- Ti2Ta5 in I4/mmm, neutral C interstitial, 35-atom cell: r2SCAN (remark: doubtful: the cell's symmetry or starting geometry may have kept it from a lower structure) maximum host-atom displacement 0.229 Å
- Ga3 In4 Se1 Te6 in P-1, neutral interstitial indium (In(i)), supercell size: 28 atoms: r2SCAN maximum host-atom displacement 3.137 Å
- Hf1 N1 in P6_3/mmc, neutral interstitial nitrogen (N(i)), supercell size: 36 atoms: r2SCAN maximum host-atom displacement 0.663 Å
- Ca3 Se4 Sn1 in Cmmm, neutral oxygen interstitial (O(i)), supercell size: 32 atoms: r2SCAN maximum host-atom displacement 0.488 Å
- Br6 Ge1 Sb1 Tl1 in P312, neutral oxygen interstitial (O(i)), supercell size: 27 atoms: PBEsol maximum host-atom displacement 1.502 Å
- Bi1 S2 Sc1 in P1, neutral missing sulfur atom (v(S)) (site 2 of 4), supercell size: 32 atoms: r2SCAN (remark: doubtful: a reported test of magnetic order or of stability may not show what is said of it) maximum host-atom displacement 1.659 Å
- SrPdP in P-6m2, neutral Pd interstitial, 24-atom cell: r2SCAN maximum host-atom displacement 0.322 Å
- Cu1 In2 Ni1 Pd1 in P3m1, neutral interstitial palladium (Pd(i)), supercell size: 30 atoms: r2SCAN maximum host-atom displacement 0.310 Å
- HAlSO5 in C2/c, neutral H interstitial, 32-atom cell: PBEsol (remark: doubtful: the cell's symmetry or starting geometry may have kept it from a lower structure) maximum host-atom displacement 0.523 Å
- Ba1 Pd8 Pt4 in C2/m, neutral interstitial palladium (Pd(i)), supercell size: 26 atoms: r2SCAN maximum host-atom displacement 0.385 Å
- Cr3 V1 in P4/mmm, neutral oxygen interstitial (O(i)), supercell size: 32 atoms: r2SCAN maximum host-atom displacement 0.352 Å
- P3 Rb2 in Fmmm, neutral interstitial rubidium (Rb(i)), supercell size: 30 atoms: r2SCAN maximum host-atom displacement 0.975 Å
- NaYCo4O8 in F-43m, neutral Y-on-Co antisite, 28-atom cell: PBEsol (remark: doubtful: a reported test of magnetic order or of stability may not show what is said of it) maximum host-atom displacement 1.262 Å
- Ag1 Cl6 Cs1 Sn1 in P312, neutral xenon interstitial (Xe(i)), supercell size: 27 atoms: HSE06 maximum host-atom displacement 1.775 Å
- Bi1 Hg1 P1 Sr2 in P2_1/m, neutral missing bismuth atom (v(Bi)), supercell size: 30 atoms: r2SCAN maximum host-atom displacement 0.766 Å
- Al1 Pt3 Sc2 in R-3m, neutral oxygen interstitial (O(i)), supercell size: 24 atoms: r2SCAN maximum host-atom displacement 0.320 Å
- Au8 Ca1 Pd4 in C2/m, neutral interstitial gold (Au(i)), supercell size: 26 atoms: r2SCAN maximum host-atom displacement 1.998 Å
- Ni1 Pd3 Sn6 in P2_1/c, neutral interstitial tin (Sn(i)), supercell size: 40 atoms: r2SCAN maximum host-atom displacement 2.293 Å
- As1 Fr3 in P6_3/mmc, neutral hydrogen interstitial (H(i)), supercell size: 24 atoms: r2SCAN maximum host-atom displacement 0.236 Å
- SmBi2O4Br in P4/mmm, neutral H interstitial, 32-atom cell: PBEsol maximum host-atom displacement 0.272 Å
- O8 Pb1 Zr3 in I-42m, neutral interstitial lead (Pb(i)), supercell size: 24 atoms: HSE06 maximum host-atom displacement 1.911 Å
- F6 Hg1 Mn1 in R-3, neutral interstitial fluorine (F(i)), supercell size: 32 atoms: r2SCAN maximum host-atom displacement 0.566 Å
- Al2 In1 N4 Y1 in I-4, neutral hydrogen interstitial (H(i)), supercell size: 40 atoms: r2SCAN maximum host-atom displacement 0.185 Å
- Cr3 Fe1 Mo2 in R-3m, neutral carbon interstitial (C(i)), supercell size: 24 atoms: PBEsol maximum host-atom displacement 0.564 Å